Computed values

| formula | system | method | remark | result |
|---|---|---|---|---|
| surface reaction cyclo[C(CH₂CH₂)CH(O)CHCHCHCH](ads) → cyclo[C(CH₂CH)CH(O)CHCHCHCH](ads) + H(ads) on Ru(101̄1) | - | RPBE//rev-vdW-DF2 | - | reaction barrier measured from the adsorbed reactant 0.34 eV |
| elementary step MoO₂Br₂* → MoOBr₂* + O* on Si-covered Mo(110) with 10.7 preadsorbed Si atoms per nm² | A = 1.12 nm² | RPBE//rev-vdW-DF2 | an adsorbed state may be short-lived; the barrier may be far too high, as the path may not begin at the reactant's lowest pose; only an estimate, as no saddle converged | reaction barrier measured from the adsorbed reactant 0.75 eV |
| HCO(ads) → CO(ads) + H(ads) on NiSi(111) with mixed Ni/Si termination | - | r²SCAN+rVV10//rev-vdW-DF2 | the same calculation in rev-vdW-DF2 missed its lab check; a much lower path may exist | reaction barrier measured from the adsorbed reactant 1.65 eV |
| the reaction Ti(NH3)Cl* → Ti(HCl)(NH2)* on N/Ti-terminated TiN(100) | - | RPBE//rev-vdW-DF2 | - | reaction barrier measured from the adsorbed reactant 1.79 eV |
| IrO(CH₂CHCH₂)* dissociation into IrO* and CH₂CHCH₂* on Ir(111) | - | rev-vdW-DF2 | this method missed its lab check | reaction barrier measured from the adsorbed reactant 0.41 eV |
| the reaction Ni(CH2CHCH2)2* → Ni(CH2CHCH2)(CH2CCH2)* + H* on Si-terminated NiSi2(111) | - | RPBE//rev-vdW-DF2 | the barrier may be too low, as DFT didn't follow the whole path | reaction barrier measured from the adsorbed reactant 1.41 eV; energy of the activated complex relative to the reactant in the gas phase -0.11 eV |
| reaction star-C4* → CCC* + C* on Al/Ni-terminated NiAl(110) | star-C4: three bare carbon atoms around a fourth | r²SCAN+rVV10//rev-vdW-DF2 | the same calculation in rev-vdW-DF2 missed its lab check | reaction barrier measured from the adsorbed reactant 0.73 eV |
| the reaction SiH3Cl* → SiH3* + Cl* on Si-terminated PtSi(011) (axes b < a < c) | - | rev-vdW-DF2 | this method missed its lab check | reaction barrier measured from the adsorbed reactant 0.43 eV; energy of the activated complex relative to the reactant in the gas phase 0.12 eV |
| AlBrCl(ads) → AlCl(ads) + Br(ads) on Al₃Sc(111) with mixed Al/Sc termination | - | optB88-vdW//rev-vdW-DF2 | the same calculation in rev-vdW-DF2 missed its lab check | reaction barrier measured from the adsorbed reactant 0.13 eV |
| reaction Al(dmap)(CH3)2* → Al(CH3)2* + dmap* on Al-terminated θ-CuAl2(001) | dmap: 1-dimethylamino-2-propoxide | optB88-vdW//rev-vdW-DF2 | the same calculation in rev-vdW-DF2 missed its lab check | reaction barrier measured from the adsorbed reactant 1.01 eV; energy of the activated complex relative to the reactant in the gas phase -0.76 eV |
| CO₂(a) → CO(a) + O(a) on the Pt(111) facet | - | rev-vdW-DF2 | this method missed its lab check | reaction barrier measured from the adsorbed reactant 1.12 eV; energy of the activated complex relative to the reactant in the gas phase 0.95 eV |
| the reaction CH3CHC(O)CHCHCHCH* → CH2CHC(O)CHCHCHCH* + H* on Ni(111) | - | rev-vdW-DF2 | this method missed its lab check; close to its periodic image, so may depend on the cell's size | reaction barrier measured from the adsorbed reactant 0.53 eV |
| splitting of adsorbed SiH₂CH₃ into adsorbed SiHCH₃ and one hydrogen adatom on the silicon-terminated (210) face of TiSi (axis lengths b < c < a) | - | r²SCAN+rVV10//rev-vdW-DF2 | the same calculation in rev-vdW-DF2 missed its lab check | reaction barrier measured from the adsorbed reactant 0.30 eV |
| dissociation of adsorbed H₂O₂ into 2 adsorbed OH on Cu(111) | - | r²SCAN+rVV10//rev-vdW-DF2 | the same calculation in rev-vdW-DF2 missed its lab check | reaction barrier measured from the adsorbed reactant 0.05 eV; energy of the activated complex relative to the reactant in the gas phase -0.49 eV |
| reaction Mo(N(CH3)2)3(NH)* → Mo(HN(CH3)2)(N(CH3)2)2N* on Mo/N-terminated β-Mo2N(001) | - | rev-vdW-DF2 | this method missed its lab check | reaction barrier measured from the adsorbed reactant 1.42 eV |
| splitting of surface-bound N₂H₄ into 2 surface-bound NH₂ fragments on the (111) face of rhodium already carrying 3.0 CH₂CHCH₂ per square nanometer | A = 1.01 nm² | optB88-vdW//rev-vdW-DF2 | the same calculation in rev-vdW-DF2 missed its lab check on clean surfaces' barriers | reaction barrier measured from the adsorbed reactant 0.33 eV; reverse Ea relative to isolated adsorbed products 1.72 eV; ΔETS relative to the clean surface (gas-phase reference for both) 0.49 eV |
| reaction CH₂C(CH₂)C(CH₂)CH₂* → CH₂C(CH)C(CH₂)CH₂* + H* on Ru/Si-terminated CsCl-type RuSi(110) | - | r²SCAN+rVV10//rev-vdW-DF2 | the same calculation in rev-vdW-DF2 missed its lab check | reaction barrier measured from the adsorbed reactant 0.89 eV |
| cyclo[CH₂CH₂CH₂CH₂CH]* → cyclo[CH₂CH₂CH₂CHCH]* + H* on Si/Ti-terminated Ti₅Si₃(0001) | - | RPBE//rev-vdW-DF2 | its magnetic state may differ from rev-vdW-DF2's; the program warned about an electronic state | reaction barrier measured from the adsorbed reactant 0.98 eV |
| the reaction H2* → 2 H* on Si-terminated CoSi2(111) precovered with 8.1 Cl per nm² | 1.12 nm² cell | r²SCAN+rVV10//rev-vdW-DF2 | the same calculation in rev-vdW-DF2 missed its lab check on clean surfaces' barriers; the surface itself rearranges; DFT didn't follow the whole path | reaction barrier measured from the adsorbed reactant 1.06 eV; reverse Ea relative to isolated adsorbed products 1.71 eV; energy of the activated complex relative to the reactant in the gas phase 1.02 eV |
| SiF₂I* decomposition to SiF₂* + I* on the Si termination of C49-TiSi₂(021) in the a < c < b cell setting | - | r²SCAN+rVV10//rev-vdW-DF2 | the same calculation in rev-vdW-DF2 missed its lab check; a pose with a barely broken bond is lower; the surface itself rearranges; an earlier saddle may be higher | reaction barrier measured from the adsorbed reactant 0.06 eV |
| the reaction SiI3CH2CHCH2* → CH2CHCH2* + SiI3* on Co/Si-terminated CoSi(100) | - | optB88-vdW//rev-vdW-DF2 | the same calculation in rev-vdW-DF2 missed its lab check; a lower path, on which other bonds change too, may exist | reaction barrier measured from the adsorbed reactant 1.03 eV; energy of the activated complex relative to the reactant in the gas phase -1.33 eV |
| reaction Ru(chd)* → Ru* + chd* on Al-terminated RuAl(100) precovered with 9.3 Al per nm² | 1.07 nm² cell, chd: 1,3-cyclohexadiene | r²SCAN+rVV10//rev-vdW-DF2 | the same calculation in rev-vdW-DF2 missed its lab check on clean surfaces' barriers; only an estimate, as no saddle converged | reaction barrier measured from the adsorbed reactant 2.24 eV; reverse Ea relative to isolated adsorbed products 1.28 eV |
| surface decomposition of SiBrI* to SiBr* + I* on the Si termination of TaSi₂(101̄2) | - | r²SCAN+rVV10//rev-vdW-DF2 | the same calculation in rev-vdW-DF2 missed its lab check | reaction barrier measured from the adsorbed reactant 0.03 eV |
| the reaction Ta(N(CH3)2)2* → Ta(CH3NCH2)(N(CH3)2)* + H* on N-terminated ε-TaN(10-11) | - | rev-vdW-DF2 | this method missed its lab check; the barrier may be too low, as DFT didn't follow the whole path | reaction barrier measured from the adsorbed reactant 0.44 eV |